Simulation summary

With DFT (PBEsol), we obtain for the band of the Si-O stretch of OH bonded to Si (mixed with the Si-O stretch of O bonded to Ru and Si; the higher in wavenumber of 2 such; one mode per cell) at the reacting site before the step O-H* + O-Ru(EtCp)* → (O)2Ru* + EtCpH (earlier: Ru(EtCp)(dmpd) binds at O-H and loses dmpd as Hdmpd; dmpd = 2,4-dimethylpentadienyl) on amorphous SiO2 slab bearing 4.1 OH per square nanometer of surface (1.5 nm² per periodic cell) (remark: not checked against measurements; one small patch, and a learned potential made the glass) an absolute IR intensity A per cell (E-field perpendicular to the surface) of 110 km/mol.